DFT results

r2SCAN meta-GGA run on Ba2NO6H3 (space group No. 189) finished: closest H–O contact distance = 0.97 Å, closest N–O contact distance = 1.25 Å, closest Ba–O contact distance = 2.79 Å
HSE06 + spin-orbit coupling run on AlCuSeS (space group No. 24), n-type conduction finished: maximum power factor per unit relaxation time (PF/τ) at 300 K = 3.0 ×10¹⁰ W/(m K² s), maximum power factor per unit relaxation time (PF/τ) at 600 K = 12 ×10¹⁰ W/(m K² s), maximum power factor per unit relaxation time (PF/τ) at 900 K = 26 ×10¹⁰ W/(m K² s)